According to LAK on r2SCAN geometries, an O atom (bonded to 4 Zn; 3.47 Å from the defect) at an O vacancy holding one H (charge -1; as H on metal; the missing O was bonded to 1 Ga and 3 Zn; nearest metals Zn at 1.7 Å, Ga at 2.1 Å, Zn at 2.5 Å, Zn at 2.8 Å and In at 2.8 Å) in a-In–Ga–Zn–O with cation ratio In:Ga:Zn = 2:1:2 (remark: such values missed their lab check; a learned potential made the glass; it may ionize in a larger cell; metals trap two of the electrons, and in HSE06 such forms are almost never as stable as charge +1) has a ¹⁷O quadrupole coupling C_Q (eQV_zz/h) of 2.14 MHz.
At the rev-vdW-DF2//r2SCAN+rVV10 level, the reaction O(surface) + 2 HF(g) → 2 F(surface) + H2O(g) on rearranged form of fluorinated α-Al2O3(1-102), with terminal F and bridging F, after replacing 2.5 O per nm² by 2 F each (1.22 nm² supercell) (remark: not checked against measurements; a rebuilt layer, which a real surface needn't reach) shows a mean energy change of the reaction on going from zero to this coverage of -1.65 eV and a mean ΔE_rxn from 1.6 nm⁻² up to this coverage of -1.52 eV.
According to r²SCAN, cleavage along the (101̄0) plane of hexagonal osmium (P6₃/mmc, hexagonal) (cut across the 1.58 Å interlayer gap) (remark: r2SCAN probably overstates the clean faces' magnetism) has an unrelaxed separation energy at an opening displacement of 0.15 Å of 0.250 J/m^2, an unrelaxed separation energy at an opening displacement of 0.3 Å of 0.846 J/m^2, an unrelaxed separation energy at an opening displacement of 0.45 Å of 1.616 J/m^2, an unrelaxed separation energy at an opening displacement of 0.56 Å of 2.222 J/m^2, an unrelaxed separation energy at an opening displacement of 0.6 Å of 2.443 J/m^2 and an unrelaxed separation energy at an opening displacement of 0.8 Å of 3.512 J/m^2.
At the HSE06-D3(BJ)//r2SCAN+rVV10 level, the etch step (*O)SiF3 + ClF3(g) → *OClF2 + SiF4(g) (ClF3 breaking the last Si-O back bond; once the site has reacted with 2 HF) on (101)-oriented α-cristobalite SiO₂ with 4.9 single surface silanol groups per square nanometer (cell area 1.63 nm²) (remark: r2SCAN+rVV10 missed its lab check on barriers; a higher saddle may lie on the way; a lower path may exist; the saddle covers only a later part of the step) shows a reaction barrier measured from the adsorbed initial state of 0.95 eV, a ΔETS vs. isolated reactants of 0.58 eV and a largest forward energy span between any two states of the reaction profile, including desorption of 0.95 eV.